Task: estimate the r2SCAN result for Al4Ni3 (space group P4/mmm).
Answer: V/N 13 Å³/atom

Task: estimate the r2SCAN result for ScZn2NaS4 (space group P-3m1).
Answer: V/N 20 Å³/atom